First-principles data

normal Ge-O bond close to the Ge(001)/GeO2 interface, 1.4 Å into the amorphous GeO2 from interface 1, total charge 0, reaction: among the atoms of Ge-O + H2O, a step that breaks Ge-O and O-H and forms Ge-O and O-H
functional: HISS
remark: one path at one site in one model; a more direct path may be much lower; more than one step, with one saddle converged; not checked against measurements
forward barrier: 0.70 eV
reverse barrier: 0.43 eV

threefold-coordinated Ga atom with one dangling bond and three As neighbours, near the interface between Al2O3 and In0.5Ga0.5As(110), 1.2 Å into the In0.5Ga0.5As from interface 1, the upper (110) face of In0.5Ga0.5As against Al2O3, total charge 0, reaction: Ga• + H2 → Ga-H + H
functional: r2SCAN+rVV10
remark: one path at one site in one model; the released atom ends up bonded, not free; not checked against measurements
forward barrier: 0.58 eV

O-vacancy defect near the SiO2/Si(001) interface, structure 2, 1.4 Å into the Si from interface 1, total charge 0, reaction: Si-Si + HCl → Si-Cl + H-Si
functional: r²SCAN
remark: one path at one site in one model; may include a change elsewhere in the stack; not checked against measurements
forward barrier: 1.34 eV
reverse barrier: 1.36 eV
reaction energy (final less initial state): -0.02 eV

model 2 of the a-HfO2/a-SiO2 interface with a nearby oxygen vacancy, 5.3 Å into the amorphous SiO2 from interface 1, total charge 0, reaction: Si-Si + a free H atom → Si• + H-Si, or a bridge of H
functional: HSE06
remark: one path at one site in one model; not checked against measurements
forward barrier: 0.11 eV
reverse barrier: 1.79 eV
reaction energy (final less initial state): -1.68 eV

O vacancy close to an interface in the HfO2:Al/SiO2/Si(001) stack, 0.8 Å into the amorphous SiO2 from interface 2, the first interface of SiO2 with HfO2, total charge 0, reaction: Si-Si + a free H atom → Si• + H-Si, or a bridge of H
functional: LC-ωPBE
remark: one path at one site in one model; may include a change elsewhere in the stack; not checked against measurements
forward barrier: 0.05 eV
reverse barrier: 0.93 eV
reaction energy (final less initial state): -0.88 eV

an O vacancy near the interface of SiO2 on Si0.5Ge0.5(001) strained to Si, 2.0 Å into the amorphous SiO2 from interface 1, total charge 0, reaction: Si-Si + H2 → Si-H + H-Si
functional: r2SCAN+rVV10
remark: one path at one site in one model; may include a change elsewhere in the stack; not checked against measurements
forward barrier: 1.81 eV
reverse barrier: 2.32 eV
reaction energy (final less initial state): -0.50 eV

O DB with two Al back bonds near the amorphous Al2O3/monolayer MoS2 interface, 2.1 Å into the amorphous Al2O3 from interface 2, total charge 0, reaction: O-H → bare O + H on a nearby anion
functional: r2SCAN+rVV10
remark: one path at one site in one model; not checked against measurements
forward barrier: 1.42 eV
reverse barrier: 0.46 eV
reaction energy (final less initial state): 0.96 eV